Compound & Space group & Theory & Remark & Magnetic moment per atom [μ_B/atom] \\
\hline
PSe$_2$Ti$_2$ & No. 166 & rev-vdW-DF2 & - & 0.00 \\
Ga$_{35}$N$_{36}$Ru & No. 8 & r²SCAN & the magnetic order is undecided & 0.01 \\
Au$_2$Cs$_2$S$_4$Sn & No. 70 & r2SCAN+rVV10 & - & 0.00 \\
zinc pyrovanadate (Zn$_2$V$_2$O$_7$) & No. 2 & r²SCAN & - & 0.00 \\
InLaO$_4$Sr & No. 29 & r²SCAN & - & 0.00 \\
GaGe$_5$NiY$_2$ & No. 38 & r²SCAN & - & 0.00 \\
disodium hexatitanate (Na$_2$Ti$_6$O$_{13}$) & No. 12 & r²SCAN & - & 0.00 \\
Ba$_{24}$Ge$_7$NO$_{40}$ & No. 119 & r²SCAN & the magnetic order is undecided & 0.01 \\
Ba$_5$Ir$_4$LaO$_{18}$ & No. 1 & r²SCAN & - & 0.04 \\
Ag$_{24}$NiO$_{32}$Sb$_7$ & No. 5 & r²SCAN & the magnetic order is undecided & 0.02 \\
GePd$_2$Y & No. 62 & r²SCAN & - & 0.00 \\
Ce$_2$Co$_{15}$Ga$_2$ & No. 166 & r²SCAN & - & 1.16 \\
Pt$_3$Sb$_2$ & No. 72 & r²SCAN & - & 0.00 \\
Ag$_3$Ca$_2$Ga & No. 8 & r²SCAN & - & 0.00 \\
Bi$_8$MnO$_{48}$Sr$_{16}$Y$_7$ & No. 2 & r2SCANh & the magnetic order is undecided & 0.05 \\
BaPtCuAl5 & Imm2 & r²SCAN & - & 0.00 \\
Ta4BS5 & C2/m & r²SCAN & - & 0.00 \\
La7Ag8RhO16 & R-3m & B3LYP & - & 0.00 \\
Ge$_2$Pt$_5$Rb & No. 123 & GGA-PBEsol & - & 0.00 \\
Ba$_8$Bi$_8$In$_8$O$_{48}$Sr$_7$Zn & No. 1 & B3LYP & - & 0.00 \\
Ga$_{24}$GeO$_{48}$Si$_5$ & No. 10 & r2SCANh & - & 0.00 \\
Al$_{23}$Ca$_{16}$O$_{52}$Sc & No. 82 & r²SCAN & - & 0.00 \\
Be$_{16}$SeTe$_{31}$Zn$_{16}$ & No. 44 & HSEsol & - & 0.00 \\
BaO$_6$Ti$_4$ & No. 123 & r²SCAN & the magnetic order is undecided & 0.03 \\